First-principles data

According to r2SCAN+rVV10, AsTeI (P3m1, no. 156) has an energy of exfoliation of 18.6 meV/Å^2.

According to r2SCAN+rVV10, 4H-lead diiodide has an energy of exfoliation of 11.2 meV/Å^2.

According to vdW-DF-cx, Cs2Cl (R-3m, no. 166) has an energy of exfoliation of 18.8 meV/Å^2.

According to r2SCAN+rVV10, CrICl (Pmmn) has an energy of exfoliation of 12.6 meV/Å^2.

At the r2SCAN+D4 level, PtTe (R-3m, no. 166) shows an energy of exfoliation of 37.2 meV/Å^2.

At the r2SCAN+rVV10 level, LaCBr (C2/m, no. 12) shows an energy of exfoliation of 12.8 meV/Å^2.